Relaxed structures from a DFT study of an O vacancy holding one H in amorphous In2O3 (in cells of 150 atoms)

They can include metastable forms and reference structures, such as a clean host or a free molecule. Learned potentials proposed many of the starting structures, and made any amorphous part.

A periodic cell (1 H, 60 In and 89 O atoms, charge +1), relaxed in r2SCAN:
150
Lattice="12.582 0 0 0 12.582 0 0 0 12.582" pbc="T T T"
O 6.123 0.867 0.032
O 10.681 1.1 0.123
In 6.167 5.774 0.227
In 3.522 8.094 0.205
O 7.743 8.388 0.436
In 5 11.443 0.37
O 3.056 12.377 0.388
O 10.784 3.674 0.504
O 0.395 9.902 0.454
In 11.509 11.793 0.481
In 8.648 3.833 0.652
In 9.534 6.907 0.789
O 6.289 3.705 0.855
O 4.108 6.053 0.906
O 11.924 6.561 0.863
O 1.369 4.601 1.029
O 8.973 11.53 0.96
O 4.835 9.476 1.385
O 8.274 1.979 1.655
O 1.258 1.723 1.761
In 5.752 1.92 1.849
In 11.719 2.368 1.804
O 2.223 8.217 1.947
O 10.005 8.885 1.917
O 9.124 5.348 2.085
O 6.5 6.337 2.192
In 1.041 6.446 2.219
In 6.603 8.468 2.264
O 4.94 12.398 2.316
O 11.462 11.38 2.491
In 2.791 0.301 2.613
In 0.418 9.73 2.606
O 3.83 2.292 2.863
O 2.14 10.897 2.875
In 9.218 10.88 2.928
In 1.975 3.478 2.993
In 4.507 6.077 3.069
O 12.451 3.825 3.207
In 3.594 9.407 3.266
O 7.11 10.251 3.28
O 2.535 5.497 3.373
O 12.45 7.831 3.416
O 10.863 1.506 3.492
In 8.724 1.838 3.627
O 5.006 8.001 3.714
O 6.454 1.659 3.845
In 7.974 5.585 3.828
O 8.087 7.743 3.897
In 10.305 8.093 3.861
In 6.12 12.029 3.983
O 8.425 12.477 4.21
O 5.615 4.821 4.35
In 11.993 12.538 4.266
O 1.511 0.368 4.621
O 8.914 3.643 4.553
O 10.126 6.109 4.642
O 12.549 10.49 4.662
In 4.943 2.82 4.8
In 11.292 4.387 4.809
O 9.575 10.003 4.79
O 4.056 11.067 4.796
O 2.656 3.224 5.076
O 2.321 8.746 5.085
In 7.265 9.156 5.243
In 1.936 10.869 5.445
O 0.42 5.498 5.484
In 0.555 7.551 5.48
O 11.212 8.206 5.934
O 6.681 11.193 5.886
O 4.512 1.078 6.044
O 7.825 5.666 6.081
O 10.782 12.462 6.122
In 2.355 1.512 6.255
In 11.103 10.279 6.313
In 8.56 12.285 6.315
In 5.705 5.59 6.39
O 5.648 8.009 6.386
In 2.051 4.683 6.48
In 9.57 6.895 6.535
O 6.13 3.382 6.618
In 8.345 3.634 6.629
O 3.646 5.968 6.577
O 10.76 3.661 6.745
In 3.466 8.041 6.808
In 4.777 11.539 6.764
O 8.398 8.561 6.934
O 0.585 10.97 7.156
O 8.816 1.625 7.312
H 2.629 12.471 7.28
In 11.094 1.583 7.499
O 0.626 1.715 7.51
O 1.27 7.726 7.499
O 3.483 10.057 7.482
O 3.239 2.972 7.756
In 5.133 1.986 7.951
In 6.806 8.07 8.136
O 8.51 11.403 8.13
O 0.855 4.679 8.261
O 10.342 6.497 8.375
O 10.933 9.74 8.42
O 6.065 6.051 8.452
In 0.495 9.403 8.533
O 5.407 12.453 8.507
O 8.66 4.161 8.7
In 11.194 4.618 8.7
In 1.151 12.489 8.675
O 3.319 7.683 9.107
O 11.628 0.161 9.209
In 1.856 3.13 9.348
O 5.859 9.564 9.264
O 10.733 2.646 9.433
In 8.506 2.171 9.505
O 6.355 2.294 9.539
In 1.285 6.496 9.537
In 3.736 9.721 9.549
In 10.053 11.339 9.592
In 6.959 11.532 9.602
In 10.045 8.136 9.654
In 4.527 6.164 9.838
O 7.946 7.426 9.823
O 1.719 10.695 9.756
O 2.231 1.171 9.985
In 7.634 5.37 9.972
O 12.524 8.119 10.007
O 2.8 4.975 10.176
O 8.597 0.219 10.433
O 12.077 5.52 10.405
O 8.623 9.829 10.389
In 11.713 1.524 10.916
O 5.774 4.81 10.91
In 6.773 8.825 11.154
O 0.661 2.979 11.282
O 10.91 10.753 11.424
In 5.821 2.723 11.502
O 8.15 2.697 11.524
O 5.241 7.425 11.498
O 3.548 9.916 11.62
O 6.408 10.881 11.573
O 10.348 7.976 11.748
O 1.872 7.036 11.806
O 0.504 0.104 11.935
In 1.781 11.017 11.871
O 3.727 2.902 12.124
O 8.238 5.62 12.052
In 12.5 8.063 12.071
In 2.118 1.561 12.172
In 2.926 4.842 12.285
In 12.285 4.756 12.266
In 9.314 9.778 12.428
In 8.379 0.724 12.512

A periodic cell (1 H, 60 In and 89 O atoms, charge +1), relaxed in HSE06:
150
Lattice="12.582 0 0 0 12.582 0 0 0 12.582" pbc="T T T"
O 6.133 0.875 0.055
O 10.689 1.104 0.096
In 6.171 5.759 0.234
In 3.531 8.091 0.2
O 7.738 8.408 0.432
O 0.403 9.892 0.44
In 4.997 11.449 0.377
O 3.057 12.37 0.372
O 10.807 3.682 0.547
In 11.51 11.809 0.476
In 8.669 3.838 0.646
O 6.276 3.694 0.85
In 9.511 6.927 0.782
O 4.116 6.046 0.898
O 11.945 6.567 0.855
O 1.361 4.606 1.032
O 8.96 11.531 0.971
O 4.838 9.483 1.377
O 8.299 2.001 1.65
O 1.265 1.73 1.754
In 11.733 2.366 1.822
In 5.733 1.923 1.851
O 2.245 8.227 1.94
O 9.984 8.863 1.917
O 9.107 5.369 2.067
O 6.496 6.342 2.19
In 1.068 6.477 2.189
In 6.596 8.467 2.259
O 4.929 12.389 2.322
O 11.474 11.363 2.47
In 2.782 0.302 2.603
In 0.423 9.745 2.595
O 3.817 2.286 2.871
O 2.145 10.899 2.864
In 9.213 10.88 2.929
In 1.976 3.482 3.011
In 4.512 6.079 3.067
O 12.462 3.753 3.28
O 2.539 5.498 3.331
In 3.591 9.415 3.261
O 7.112 10.238 3.288
O 10.843 1.446 3.445
O 12.465 7.85 3.409
In 8.722 1.836 3.617
O 4.995 8.006 3.689
O 6.439 1.649 3.827
In 8.008 5.589 3.835
O 8.094 7.736 3.907
In 10.314 8.098 3.86
In 6.127 12.023 3.972
O 8.417 12.482 4.219
In 11.986 12.529 4.261
O 5.579 4.819 4.364
O 1.499 0.371 4.607
O 8.877 3.628 4.561
O 10.143 6.109 4.655
O 12.555 10.504 4.655
In 4.946 2.816 4.804
O 9.607 10 4.768
O 4.04 11.068 4.805
In 11.348 4.426 4.853
O 2.656 3.234 5.094
O 2.324 8.762 5.093
In 7.248 9.141 5.238
In 1.93 10.881 5.437
O 0.462 5.528 5.502
In 0.565 7.577 5.482
O 11.216 8.209 5.933
O 6.676 11.192 5.87
O 4.498 1.094 6.05
O 7.828 5.663 6.078
O 10.773 12.45 6.122
In 2.345 1.514 6.246
In 11.116 10.279 6.31
In 8.556 12.287 6.321
In 5.708 5.589 6.392
O 5.647 8.007 6.38
In 2.075 4.691 6.5
In 9.568 6.903 6.539
O 6.127 3.383 6.622
In 8.338 3.635 6.631
O 3.655 5.98 6.581
O 10.777 3.676 6.751
In 3.463 8.046 6.811
In 4.775 11.543 6.754
O 8.379 8.549 6.919
O 0.583 10.948 7.155
H 2.612 12.443 7.237
O 8.827 1.63 7.309
In 11.084 1.585 7.501
O 0.605 1.672 7.469
O 1.278 7.747 7.498
O 3.526 10.044 7.503
O 3.235 2.958 7.773
In 5.133 1.99 7.951
In 6.796 8.072 8.131
O 8.501 11.417 8.138
O 0.884 4.676 8.275
O 10.331 6.487 8.377
O 10.925 9.735 8.431
O 6.053 6.066 8.454
In 0.488 9.398 8.541
O 5.428 12.46 8.476
O 8.619 4.147 8.704
In 11.222 4.622 8.701
In 1.131 12.487 8.659
O 3.314 7.664 9.123
O 11.611 0.161 9.211
O 5.86 9.549 9.27
O 10.737 2.655 9.425
In 1.884 3.145 9.375
In 8.494 2.174 9.512
O 6.34 2.275 9.552
In 1.305 6.497 9.566
In 3.734 9.697 9.554
In 10.038 11.338 9.598
In 6.947 11.539 9.6
In 10.033 8.134 9.658
O 1.712 10.701 9.743
O 7.946 7.429 9.809
In 4.537 6.168 9.858
O 2.184 1.174 9.973
In 7.631 5.382 9.969
O 12.544 8.109 10.013
O 2.815 4.98 10.205
O 8.577 0.224 10.437
O 12.101 5.501 10.409
O 8.618 9.828 10.404
In 11.725 1.523 10.901
O 5.788 4.812 10.911
In 6.771 8.835 11.152
O 0.659 2.972 11.29
O 10.884 10.774 11.437
In 5.829 2.722 11.508
O 8.158 2.699 11.53
O 5.256 7.425 11.505
O 6.362 10.885 11.548
O 3.52 9.893 11.608
O 10.348 7.981 11.745
O 1.876 7.038 11.823
O 0.507 0.096 11.937
In 1.777 11.011 11.856
O 3.717 2.89 12.103
O 8.235 5.619 12.051
In 12.502 8.061 12.068
In 2.111 1.551 12.166
In 2.93 4.824 12.308
In 12.287 4.755 12.274
In 9.314 9.785 12.433
In 8.391 0.737 12.519

A periodic cell (1 H, 60 In and 89 O atoms, charge -1), relaxed in r2SCAN:
150
Lattice="12.582 0 0 0 12.582 0 0 0 12.582" pbc="T T T"
O 6.059 0.868 0.02
O 10.593 1.108 0.127
In 6.141 5.789 0.22
In 3.508 8.151 0.156
In 4.91 11.459 0.274
O 2.962 12.352 0.326
O 7.753 8.366 0.392
O 10.755 3.679 0.525
O 0.42 9.919 0.462
In 11.489 11.831 0.528
In 8.597 3.786 0.66
In 9.53 6.863 0.813
O 6.24 3.703 0.864
O 4.089 6.094 0.894
O 11.951 6.538 0.919
O 8.973 11.52 0.986
O 1.367 4.61 1.064
O 4.8 9.499 1.335
O 8.195 1.927 1.677
O 1.207 1.73 1.764
In 11.654 2.348 1.835
In 5.727 1.89 1.855
O 10.024 8.802 1.863
O 2.273 8.206 1.962
O 9.069 5.297 2.086
O 6.461 6.375 2.178
In 6.609 8.52 2.157
In 1.057 6.48 2.265
O 4.885 12.391 2.281
O 11.471 11.372 2.522
In 2.744 0.293 2.602
In 0.409 9.765 2.632
O 3.78 2.304 2.838
O 2.133 10.9 2.846
In 1.942 3.491 2.975
In 9.137 10.978 2.987
In 4.491 6.159 3.059
O 7.083 10.285 3.192
O 12.412 3.774 3.253
In 3.586 9.452 3.267
O 2.544 5.513 3.393
O 12.45 7.863 3.436
O 10.769 1.416 3.462
In 8.647 1.804 3.672
O 5.085 8.107 3.732
In 7.955 5.604 3.83
O 8.066 7.76 3.825
O 6.373 1.653 3.858
In 10.291 8.147 3.857
In 6.008 11.981 4.005
O 5.542 4.863 4.344
In 11.955 12.501 4.333
O 8.29 12.48 4.357
O 8.87 3.636 4.546
O 1.463 0.373 4.621
O 10.101 6.136 4.607
O 9.719 10.029 4.684
O 0.022 10.467 4.735
In 4.864 2.848 4.765
In 11.282 4.437 4.827
O 4.016 11.13 4.795
O 2.58 3.249 5.065
O 2.335 8.709 5.08
In 6.971 8.988 5.143
O 0.399 5.568 5.488
In 0.527 7.636 5.531
In 1.972 10.85 5.553
O 6.534 10.938 5.826
O 4.363 1.133 5.997
O 11.177 8.227 5.965
O 7.803 5.683 6.068
O 10.751 12.461 6.141
In 2.27 1.531 6.253
In 5.655 5.595 6.404
O 5.567 7.879 6.423
In 11.039 10.309 6.375
In 2.003 4.693 6.479
In 9.57 6.904 6.522
In 8.213 12.335 6.492
O 6.112 3.441 6.567
In 8.345 3.657 6.626
O 10.73 3.72 6.744
O 3.589 5.956 6.673
O 8.337 8.542 6.749
In 3.405 8.039 6.877
In 4.788 11.655 6.877
O 0.557 11.018 7.222
H 2.557 12.541 7.329
O 8.877 1.676 7.353
O 3.36 10.093 7.36
In 11.033 1.571 7.505
O 0.556 1.761 7.524
O 6.445 0.358 7.55
O 1.217 7.815 7.58
O 3.214 2.99 7.763
In 5.168 2.051 7.86
In 6.892 8.014 8.086
O 8.498 11.232 8.17
O 0.833 4.701 8.271
O 10.349 6.481 8.358
O 6.065 6.032 8.47
O 10.975 9.741 8.473
O 8.545 4.132 8.704
In 11.212 4.621 8.709
In 0.573 9.554 8.728
In 1.067 12.543 8.693
O 3.356 7.812 9.126
O 4.645 11.844 9.059
O 11.535 0.19 9.24
O 5.995 9.477 9.197
In 1.865 3.173 9.373
In 8.418 2.156 9.494
O 10.687 2.696 9.457
In 1.262 6.543 9.528
In 3.931 9.91 9.465
In 6.757 11.703 9.457
O 6.224 2.166 9.601
In 9.984 11.307 9.639
In 10.124 8.103 9.694
In 4.525 6.256 9.838
O 8.019 7.387 9.782
O 2.125 1.194 10.008
In 7.607 5.371 9.996
O 12.512 8.141 10.067
O 2.793 5.046 10.152
O 8.5 0.204 10.405
O 12.07 5.543 10.426
O 8.742 9.729 10.479
In 11.647 1.57 10.934
O 5.725 4.825 10.914
In 6.847 8.872 11.091
O 0.629 3.021 11.297
In 5.738 2.738 11.517
O 8.094 2.675 11.526
O 5.28 7.47 11.501
O 3.432 9.929 11.516
O 10.932 10.779 11.467
O 6.368 10.908 11.498
In 1.639 11.039 11.61
O 1.868 7.025 11.82
O 10.393 7.896 11.786
O 0.426 0.171 11.951
O 3.646 2.945 12.087
O 8.214 5.59 12.068
In 12.515 8.069 12.141
In 2.062 1.574 12.201
In 12.269 4.763 12.293
In 2.885 4.905 12.274
In 8.304 0.678 12.495
In 9.395 9.727 12.498

A periodic cell (1 H, 60 In and 89 O atoms, charge -1), relaxed in HSE06:
150
Lattice="12.582 0 0 0 12.582 0 0 0 12.582" pbc="T T T"
O 6.07 0.873 0.037
O 10.596 1.119 0.096
In 3.519 8.151 0.145
In 6.138 5.771 0.226
In 4.902 11.461 0.277
O 2.963 12.352 0.303
O 7.747 8.39 0.396
O 0.424 9.893 0.449
In 11.483 11.857 0.526
O 10.772 3.691 0.573
In 8.61 3.788 0.655
In 9.495 6.873 0.803
O 6.223 3.688 0.854
O 4.094 6.082 0.882
O 11.986 6.535 0.909
O 8.972 11.523 1.009
O 1.369 4.606 1.061
O 4.806 9.503 1.328
O 8.212 1.946 1.677
O 1.207 1.737 1.757
In 5.709 1.888 1.853
In 11.668 2.355 1.86
O 10.015 8.757 1.853
O 2.309 8.202 1.954
O 9.042 5.314 2.071
O 6.451 6.388 2.172
In 1.084 6.507 2.238
In 6.601 8.524 2.159
O 4.867 12.388 2.281
O 11.504 11.373 2.501
In 2.73 0.294 2.596
In 0.417 9.784 2.623
O 3.769 2.304 2.841
O 2.147 10.896 2.813
In 1.945 3.498 2.985
In 9.112 11.003 3.008
In 4.494 6.162 3.054
O 7.077 10.283 3.205
O 12.425 3.727 3.315
In 3.581 9.455 3.26
O 10.753 1.375 3.426
O 2.547 5.516 3.357
O 12.473 7.883 3.431
In 8.643 1.806 3.667
O 5.073 8.113 3.717
O 6.354 1.636 3.839
In 7.988 5.612 3.842
O 8.066 7.761 3.842
In 10.306 8.152 3.846
In 5.986 11.975 4.002
In 11.965 12.502 4.323
O 5.508 4.866 4.354
O 8.282 12.495 4.38
O 1.466 0.381 4.592
O 8.815 3.625 4.554
O 10.122 6.141 4.62
O 9.774 10.038 4.649
O 0.05 10.487 4.731
In 4.868 2.847 4.762
O 4.002 11.132 4.8
In 11.344 4.48 4.869
O 2.582 3.259 5.078
O 2.336 8.715 5.099
In 6.95 8.98 5.147
O 0.441 5.594 5.518
In 0.537 7.655 5.54
In 1.98 10.847 5.571
O 6.517 10.94 5.815
O 4.357 1.15 6.001
O 11.184 8.238 5.959
O 7.81 5.685 6.068
O 10.776 12.456 6.133
In 2.266 1.528 6.232
In 5.658 5.598 6.402
O 5.566 7.874 6.421
In 11.072 10.319 6.366
In 2.031 4.69 6.503
In 9.571 6.924 6.524
In 8.182 12.345 6.508
O 6.109 3.45 6.567
In 8.343 3.663 6.631
O 10.738 3.733 6.743
O 3.597 5.963 6.677
O 8.317 8.535 6.743
In 3.403 8.037 6.893
In 4.782 11.659 6.878
O 0.565 10.991 7.233
H 2.546 12.512 7.276
O 8.88 1.68 7.352
O 3.385 10.083 7.369
O 6.426 0.367 7.544
In 11.024 1.567 7.498
O 0.536 1.715 7.467
O 1.218 7.824 7.6
O 3.212 2.976 7.779
In 5.173 2.066 7.854
In 6.883 8.012 8.087
O 8.474 11.263 8.191
O 0.857 4.685 8.282
O 10.344 6.468 8.353
O 6.055 6.044 8.471
O 10.961 9.742 8.476
O 8.5 4.113 8.711
In 11.243 4.622 8.704
In 1.039 12.543 8.67
In 0.557 9.548 8.752
O 4.654 11.825 9.05
O 3.368 7.805 9.131
O 11.515 0.188 9.238
O 5.998 9.459 9.209
O 10.699 2.703 9.442
In 1.898 3.185 9.4
In 8.41 2.154 9.502
In 1.272 6.545 9.548
In 3.942 9.903 9.467
In 6.742 11.716 9.469
O 6.213 2.15 9.607
In 9.967 11.301 9.649
In 10.12 8.094 9.7
O 8.023 7.383 9.768
In 4.534 6.263 9.854
O 2.073 1.195 9.987
In 7.599 5.379 9.992
O 12.496 8.118 10.068
O 2.802 5.056 10.169
O 8.485 0.209 10.418
O 12.096 5.515 10.429
O 8.748 9.716 10.499
In 11.659 1.565 10.915
O 5.734 4.826 10.912
In 6.85 8.88 11.094
O 0.624 3.009 11.305
In 5.74 2.734 11.517
O 8.101 2.677 11.531
O 5.296 7.467 11.507
O 3.414 9.917 11.503
O 10.905 10.797 11.487
O 6.334 10.906 11.487
In 1.625 11.023 11.6
O 1.877 7.034 11.818
O 10.39 7.886 11.788
O 0.426 0.159 11.95
O 3.63 2.935 12.045
O 8.203 5.586 12.067
In 12.514 8.058 12.136
In 2.054 1.561 12.19
In 12.273 4.754 12.301
In 2.889 4.891 12.284
In 8.317 0.693 12.506
In 9.403 9.726 12.514

A periodic cell (60 In and 90 O atoms), relaxed in r2SCAN:
150
Lattice="12.582 0 0 0 12.582 0 0 0 12.582" pbc="T T T"
O 6.112 0.856 0.018
O 10.581 1.017 0.083
In 6.219 5.773 0.172
In 3.595 8.11 0.166
O 7.739 8.34 0.285
O 0.425 9.832 0.449
In 4.971 11.413 0.36
O 3.083 12.435 0.352
O 10.832 3.564 0.507
In 11.53 11.774 0.498
In 8.657 3.731 0.635
In 9.611 6.795 0.757
O 6.312 3.685 0.862
O 4.175 6.073 0.884
O 11.988 6.501 0.858
O 8.96 11.458 0.926
O 1.401 4.586 1.045
O 4.894 9.445 1.361
O 1.271 1.718 1.747
O 8.208 1.878 1.686
O 9.977 8.702 1.796
In 5.824 1.869 1.89
In 11.73 2.285 1.881
O 9.145 5.234 2.044
O 2.319 8.174 1.953
In 6.705 8.453 2.113
O 6.544 6.309 2.151
In 1.102 6.449 2.234
O 4.975 12.391 2.279
O 11.52 11.268 2.488
In 2.811 0.284 2.624
In 0.518 9.713 2.608
O 2.255 10.876 2.617
O 3.841 2.266 2.868
In 2.009 3.472 2.934
In 9.154 10.966 2.91
In 4.573 6.104 3.048
In 3.661 9.407 3.246
O 7.127 10.223 3.173
O 12.479 3.71 3.284
O 10.84 1.262 3.433
O 2.609 5.479 3.358
O 12.45 7.809 3.364
In 8.756 1.745 3.656
O 5.178 8.051 3.711
In 8.005 5.533 3.785
O 8.112 7.691 3.824
In 10.312 8.082 3.793
O 6.385 1.594 3.941
In 6.064 11.918 3.982
O 8.321 12.436 4.324
O 5.587 4.804 4.359
In 11.977 12.263 4.392
O 8.882 3.576 4.532
O 9.808 9.997 4.533
O 1.526 0.298 4.625
O 10.126 6.07 4.58
O 0.226 10.294 4.692
O 4.099 11.072 4.715
In 4.872 2.788 4.809
In 11.379 4.44 4.843
O 2.453 8.65 5.004
O 2.622 3.242 5.052
In 6.949 8.921 5.072
O 0.436 5.66 5.435
In 0.504 7.78 5.438
In 2.089 10.796 5.538
O 6.603 10.897 5.812
O 7.828 5.616 6.049
O 11.108 8.216 5.963
O 10.843 12.396 6.132
O 4.218 0.955 6.167
In 2.196 1.554 6.212
In 2.029 4.762 6.395
In 5.704 5.546 6.413
O 5.624 7.859 6.398
In 9.572 6.817 6.494
In 10.295 10.13 6.545
In 8.159 12.424 6.461
O 6.078 3.335 6.602
In 8.358 3.595 6.594
O 10.816 3.653 6.732
O 3.656 5.928 6.693
O 8.403 8.55 6.708
In 3.455 8.005 6.827
In 4.889 11.528 6.896
O 8.912 1.653 7.334
O 3.458 10.047 7.294
O 0.935 11.253 7.268
O 1.266 7.834 7.433
In 11.098 1.464 7.479
O 6.468 0.265 7.639
O 0.657 1.7 7.6
O 3.228 2.988 7.727
O 8.954 11.156 7.796
In 5.093 1.975 7.918
In 6.888 8.119 8.07
O 0.899 4.725 8.216
O 6.097 6.082 8.445
O 10.304 6.378 8.356
In 0.524 9.522 8.463
O 11.012 9.665 8.504
O 8.402 4.042 8.664
In 11.327 4.589 8.671
In 1.123 12.539 8.913
O 4.427 11.931 9.022
O 3.312 7.787 9.112
O 5.885 9.538 9.174
O 11.564 0.17 9.28
In 1.911 3.197 9.345
O 10.707 2.684 9.425
In 8.482 2.135 9.485
In 1.356 6.563 9.494
In 3.761 9.951 9.483
In 9.973 11.287 9.632
O 6.155 1.844 9.704
O 8.034 7.421 9.716
In 10.156 8.045 9.664
In 6.401 12.127 9.734
In 4.56 6.262 9.81
In 7.65 5.412 9.937
O 1.662 10.696 9.858
O 2.281 1.261 10.018
O 0.054 8.146 9.974
O 2.845 5.033 10.136
O 8.46 0.152 10.3
O 12.153 5.527 10.401
O 8.753 9.718 10.411
O 5.79 4.781 10.859
In 11.646 1.569 10.953
In 6.823 8.943 11.014
O 0.643 2.99 11.258
O 10.936 10.739 11.446
O 8.14 2.609 11.509
O 5.335 7.439 11.459
O 6.388 10.971 11.515
In 5.756 2.736 11.552
O 3.581 9.93 11.631
O 10.445 7.852 11.72
O 1.946 7.002 11.829
O 0.5 0.123 11.935
O 8.293 5.541 12.014
In 12.57 8.011 12.042
In 1.807 11.007 11.954
O 3.684 2.973 12.13
In 2.104 1.595 12.186
In 12.303 4.716 12.268
In 2.925 4.928 12.264
In 9.412 9.659 12.442
In 8.335 0.63 12.474

A periodic cell (1 H, 60 In and 89 O atoms, charge +1), relaxed in r2SCAN:
150
Lattice="12.582 0 0 0 12.582 0 0 0 12.582" pbc="T T T"
O 10.631 1.078 0.183
In 6.144 5.768 0.21
In 3.523 8.114 0.222
In 4.971 11.411 0.289
O 7.757 8.338 0.417
O 3.032 12.41 0.408
O 10.779 3.624 0.495
O 0.366 9.9 0.52
In 11.488 11.784 0.513
In 8.623 3.785 0.644
In 9.497 6.866 0.778
O 6.236 3.683 0.852
O 4.092 6.075 0.898
O 11.929 6.558 0.893
O 1.374 4.604 1.022
O 9.007 11.509 0.955
O 4.86 9.474 1.409
O 8.182 1.927 1.675
O 1.251 1.721 1.779
In 11.715 2.35 1.842
In 5.789 1.872 1.863
O 10.02 8.857 1.908
O 2.232 8.234 1.975
O 9.118 5.292 2.069
O 6.497 6.297 2.179
In 1.056 6.462 2.221
In 6.607 8.432 2.232
O 4.973 12.381 2.245
O 11.478 11.375 2.543
In 2.823 0.282 2.606
In 0.42 9.733 2.666
O 3.824 2.263 2.868
In 9.246 10.847 2.923
O 2.135 10.904 2.931
In 1.985 3.49 2.96
In 4.507 6.072 3.06
O 12.462 3.817 3.219
O 7.166 10.197 3.22
In 3.625 9.409 3.273
O 2.537 5.501 3.363
O 12.47 7.825 3.444
O 10.866 1.495 3.537
In 8.717 1.79 3.639
O 5.032 7.983 3.714
In 7.962 5.532 3.814
In 10.322 8.033 3.843
O 6.398 1.579 3.914
O 8.108 7.677 3.863
In 6.147 11.934 3.898
O 8.442 12.435 4.22
In 11.977 12.506 4.34
O 5.576 4.802 4.355
O 8.835 3.601 4.551
O 10.133 6.046 4.635
O 1.5 0.349 4.695
O 4.148 11.088 4.71
In 4.887 2.789 4.8
In 11.347 4.372 4.845
O 9.588 9.921 4.752
O 12.558 10.466 4.769
O 2.652 3.288 5.064
O 2.354 8.745 5.123
In 7.301 9.091 5.203
O 0.447 5.514 5.513
In 0.585 7.57 5.513
In 1.99 10.86 5.49
O 6.739 11.093 5.809
O 11.222 8.161 5.942
O 7.805 5.642 6.076
O 4.237 1.023 6.161
In 2.217 1.623 6.232
O 10.746 12.425 6.155
In 11.003 10.23 6.327
In 5.681 5.613 6.375
O 5.67 8.028 6.38
In 8.466 12.298 6.364
In 2.079 4.74 6.527
In 9.585 6.838 6.522
O 6.067 3.354 6.585
In 8.297 3.608 6.616
O 10.769 3.603 6.739
O 3.646 6.039 6.652
In 4.895 11.553 6.701
In 3.516 8.141 6.88
O 8.447 8.521 6.898
O 0.737 11.113 7.247
O 8.79 1.62 7.326
O 3.428 10.265 7.358
In 11.051 1.538 7.526
O 0.622 1.616 7.548
O 1.294 7.721 7.563
O 3.184 3.036 7.755
In 5.098 2.028 7.948
O 5.965 0.062 8.092
In 6.859 8.065 8.115
O 8.607 11.307 8.113
O 0.794 4.649 8.269
O 6.045 6.065 8.441
O 10.373 6.472 8.357
O 10.996 9.741 8.404
In 0.537 9.432 8.545
O 8.613 4.144 8.682
In 11.144 4.578 8.713
In 1.051 12.49 8.867
O 3.482 7.982 9.08
O 5.977 9.598 9.202
O 11.561 0.199 9.279
O 10.676 2.64 9.446
In 1.864 3.176 9.395
In 8.431 2.154 9.502
In 1.157 6.482 9.53
O 6.282 2.386 9.557
In 3.818 10.039 9.573
In 10.075 11.3 9.62
In 6.989 11.51 9.553
In 10.086 8.095 9.66
In 4.498 6.318 9.813
O 7.972 7.383 9.808
H 4.269 11.755 9.803
O 1.602 10.688 9.864
O 2.264 1.2 9.964
In 7.563 5.342 9.956
O 12.475 8.127 10.017
O 2.771 5.105 10.106
O 8.582 0.197 10.412
O 12.009 5.498 10.429
O 8.698 9.766 10.386
O 5.686 4.855 10.903
In 11.617 1.583 10.991
In 6.811 8.816 11.116
O 0.632 2.988 11.274
O 8.129 2.648 11.533
In 5.74 2.748 11.514
O 5.255 7.463 11.513
O 10.939 10.72 11.451
O 6.493 10.868 11.579
O 3.506 9.92 11.727
O 1.847 7.04 11.815
O 10.351 7.924 11.763
O 0.471 0.129 11.933
In 1.753 11.013 11.95
O 3.632 2.967 12.019
O 8.207 5.566 12.039
In 12.483 8.08 12.096
In 2.081 1.575 12.185
In 2.891 4.926 12.235
In 12.263 4.765 12.301
In 9.333 9.737 12.439
In 8.307 0.666 12.498
O 6.072 0.866 12.567
